Calculated properties

| formula | system | theory | remark | result |
|---|---|---|---|---|
| amorphous InGaZnO4 generated with a cooling rate of 270 K/ps | Ga atom (bonded to 4 O; 3.48 Å from the defect) at an O vacancy holding one H (charge -1; as H on metal; the missing O was bonded to 2 In and 2 Zn; nearest metals Zn at 1.8 Å, In at 2.1 Å, Zn at 2.1 Å, In at 2.4 Å and Ga at 3.3 Å) | HSE06 on r2SCAN geometries | such values missed their lab check; a learned potential made the glass; it may ionize in a larger cell; metals trap two of the electrons, and in HSE06 such forms are almost never as stable as charge +1; the sign means little, as η is near 1 | quadrupole coupling C_Q of ⁷¹Ga -12.2 MHz |
| amorphous In-Ga-Zn-O (In:Ga:Zn = 1:4:1) | Ga atom (bonded to 4 O; 3.59 Å from the defect) at interstitial H (charge -1; as H on metal; nearest metals Ga at 1.6 Å, Zn at 2.5 Å, Ga at 2.7 Å, In at 2.9 Å and In at 3.3 Å) | r2SCAN | such values missed their lab check; a learned potential made the glass; usually not the lowest form at this charge | quadrupole coupling C_Q of ⁷¹Ga 17.9 MHz; field-gradient asymmetry η 0.39 |
| amorphous-phase Ga2O3 | Ga atom (bonded to 4 O; 3.28 Å from the defect) at an O vacancy holding one H (charge +1; as H on metal; the missing O was bonded to 3 Ga; nearest metals Ga at 1.8 Å, Ga at 1.8 Å, Ga at 2.6 Å, Ga at 3.1 Å and Ga at 3.4 Å) | r2SCAN | such values missed their lab check; a learned potential made the glass | quadrupole coupling C_Q of ⁷¹Ga 22.5 MHz; field-gradient asymmetry η 0.68 |
| amorphous Ga-Zn oxide (Ga:Zn = 1:1) | Ga atom (bonded to 4 O; 3.17 Å from the defect) at an O vacancy (charge +2; the missing O was bonded to 1 Ga and 2 Zn; nearest metals Ga at 1.8 Å, Zn at 2.1 Å, Zn at 2.2 Å, Ga at 3.2 Å and Zn at 3.5 Å) | r2SCAN | such values missed their lab check; a learned potential made the glass | quadrupole coupling C_Q of ⁷¹Ga 31.1 MHz; field-gradient asymmetry η 0.57 |